{"compound": "monoclinic Rb3SmP2S8", "space_group": "P21, #4", "method": "r2SCAN+rVV10", "stiffness coefficient c44 [GPa]": 7.2, "stiffness coefficient c55 [GPa]": 14.6, "stiffness coefficient c66 [GPa]": 11.8, "stiffness coefficient c15 [GPa]": 1.5, "stiffness coefficient c25 [GPa]": 0.5, "stiffness coefficient c35 [GPa]": 4.1}
{"compound": "RbFeNbS3", "space_group": "P21/m", "method": "r2SCAN", "mean Bader charge on rubidium atoms [e]": 0.82, "mean Bader charge on iron atoms [e]": 0.66, "mean Bader charge on niobium atoms [e]": 1.76, "mean Bader charge on sulfur atoms [e]": -1.08}
{"compound": "tetragonal Rb5CoO2Se", "space_group": "P4/mmm, #123", "method": "r2SCAN+rVV10", "mean Bader charge on rubidium atoms [e]": 0.77, "mean Bader charge on cobalt atoms [e]": 0.31, "mean Bader charge on oxygen atoms [e]": -1.32, "mean Bader charge on selenium atoms [e]": -1.52}
{"compound": "orthorhombic Sr6Au5Sn", "space_group": "Immm, #71", "method": "r2SCAN", "Fermi-level density of states [per eV per atom]": 0.57}